Calculated properties

crystal & space group & case & theory & remark & result \\
\hline
thermal ALD of Ni2Al3 on Al-terminated Ni2Al3(10-11) from Ni(Me-amd)2, then Al(N(CH3)2)3, then H2 & - & doses: 10 Pa for 2 s then 100 Pa for 10 s then 100 Pa for 10 s, with 5 s purges, Me-amd: N,N'-dimethylacetamidinate & a mean-field microkinetic model on RPBE//rev-vdW-DF2 (worse than guessing on published processes) & this model missed its lab check; growth from the precursor alone may be false; the precursor already loosens a ligand as it lands; the model has no sink for the precursor's carbon, so any that stays limits growth; saturation is unsure, as dense layers rebuild the surface; self-limited growth, off the film's composition, with solid C favoured & net Al growth per cycle (400 °C) 0.00 atoms/nm²; net Ni growth per cycle (400 °C) 0.82 atoms/nm² \\
3C-gallium phosphide & - & interstitial H atom (H_i), net spin 1 μB at charge 0 and 0 μB at charge -1, in a metastable form at charge 0 & DD-r2SCAN + one-dimensional multiphonon theory with HSE06 coupling & one charge is never the lowest (negative U); from an extrapolated curve; such values missed their lab check badly, and real capture can be far faster & direct multiphonon capture cross-section at 300 K (hole capture at charge -1) 3.4e-15 cm² \\
ionizing electron–Cr(CO)5(N2) collision in the gas phase that yields the Cr(CO)5 cation, a neutral N2 fragment and 2 free electrons & - & - & r2SCAN-D4//ωB97X-D3(BJ) & a ground state's spin is unsure & thermochemical threshold energy at 0 K 9.39 eV \\
low-cristobalite SiO2(101) carrying 4.9 single (Q³) SiOH groups per 100 Å² & - & reaction O-Ga(NMe2)2* + NH3 → O-Ga(NH2)(NMe2)* + HNMe2 (co-reactant's ligand exchange; following O-H* + Ga(NMe2)3 → O-Ga(NMe2)2* + HNMe2; the grafted Ga is bonded to one O and one OH of the surface), 1.63 nm² cell & r2SCAN+rVV10 & not checked against measurements; includes a rearrangement of the surface & adsorption energy before reaction (negative if bound) -0.85 eV \\
α-alumina & - & O vacancy defect paired with substitutional F on the O site (Vac_O–F_O), net spin 0 μB at charge +1 and 1 μB at charge 0, in a metastable form at charge +1 & HSE06 & - & transition level above valence band (+1/0) 6.67 eV; transition level below conduction band (+1/0) 1.45 eV \\
clean monoclinic ZrO2(-111) surface & - & C atom (in C12H10Co2O6; bonded to 3 C and Co) of reacted dicobalt hexacarbonyl tert-butylacetylene (rearranged), coverage 0.75 per nm² & r2SCAN on r2SCAN+rVV10 geometries & other products may be lower & Bader charge of C (ground state) -0.08 e; Bader charge of C (with the core hole, counting its charge) -1.15 e; adsorbate's gain of Bader electrons with the core hole (which overstates the charge transfer) 0.18 \\
wurtzite gallium nitride & - & substitutional Ca on the Ga site paired with substitutional Al on the Ga site (Ca_Ga–Al_Ga), charge 0, spin 1/2, about C1 symmetry, nucleus: Ga with 4 N at 1.92 to 1.98 Å, 1.98 Å from the atom with the most spin & HSE06 & the isotropic part lacks core polarization & principal ⁶⁹Ga hyperfine value (smallest in size) -79.4 MHz; principal ⁶⁹Ga hyperfine value (middle in size) -83.2 MHz; principal ⁶⁹Ga hyperfine value (largest in size) -87.3 MHz \\
decomposition of WF6* to WF5* + F* over silicon-terminated tetragonal WSi2(112) with preadsorbed hydrogen (7.2 atoms/nm²) & - & 1.24 nm² cell & harmonic transition-state theory on r2SCAN+rVV10//rev-vdW-DF2 & the same calculation in rev-vdW-DF2 missed its lab check on clean surfaces' barriers; the layer rearranges into a higher form than its reference, and a lower one may exist; any barrier to entering the layer is left out; only an estimate, as no saddle converged; may be too fast, as any rise to the separated fragments isn't counted & log10 of the reaction probability per collision from the gas (300 °C, if the layer doesn't block it) -0.1 \\
non-crystalline HfOF2 & - & reaction Hf(NMe2)4* → Hf vacancy + Hf(NMe2)4(g) at a top Hf atom (originally bonded to 6 F), 1.39 nm² cell & RPBE//r2SCAN+rVV10 & not checked against measurements; one site of one small amorphous model & desorption energy of the etch product -1.86 eV \\
short-circuited TiN(111)/Al0.67Sc0.33N(0001)/TiN(111) capacitor with a wurtzite film and Ti-terminated electrodes & - & 8 cation planes thick, ordered alloy with zigzag chains of the rarer cation, rock-salt TiN strained to fit the film, single domain, with Si in place of all the outermost cations at its top interface, polarized away from the top interface & r2SCAN+rVV10 & not checked against measurements; the electrode is strained by up to 5.6%; an interface reacted; carriers spilled into the film in r2SCAN+rVV10, so barriers and fields reflect a pinned band edge, not the interface & out-of-plane polarization in the film's middle as a share of the bulk's 111 % \\
Ti2AlC & P6_3/mmc & Na diffusion via vacancies, on Al's site, paired with a vacancy of Al & r²SCAN & a structure wasn't relaxed in its final electronic state & Bader charge of Na (in the lowest state) 0.68 e; magnetic moment of Na (in the lowest state) 0.12 μB; relaxation volume (in the lowest state) 7.6 Å³; shortest Na-Ti distance (in the lowest state) 2.91 Å; shortest Na-Al distance (in the lowest state) 3.12 Å \\
single adatom of Ta at a step of type A (square microfacet) on Au(111) & - & - & r2SCAN+rVV10 & the adatom is metastable, as it's lower once it enters or rearranges the surface & distance to the nearest Au atom (at the step's foot) 2.58 Å; Bader charge (at the step's foot) 1.47 e; magnitude of its Hirshfeld spin moment (at the step's foot) 0.81 μB \\